Simulation summary

r²SCAN run on Lu2Ti2O7 (lutetium titanate) (C2/m), -1.5% uniaxial strain along [001] finished: energy relative to the unstrained cell = 1.267 meV/atom, uniaxial stress, positive in tension = -1.890 GPa
PET-OMat-S (machine-learned potential) run on ordered Sr0.5Ca0.5GeSe2 (P2/m), +2.4% biaxial strain in the (001) plane finished: energy relative to the unstrained cell = 7.372 meV/atom, mean in-plane stress, positive in tension = 1.820 GPa
r²SCAN run on ordered CaAs0.25P2.75 (P1), +2% biaxial strain in the (100) plane finished: energy relative to the unstrained cell = 4.029 meV/atom, mean in-plane stress, positive in tension = 1.365 GPa
GGA-PBEsol run on ilmenite-type LiNbO3 (R-3), -2% biaxial strain in the (11-20) plane finished: energy relative to the unstrained cell = 4.413 meV/atom, mean in-plane stress, positive in tension = -3.309 GPa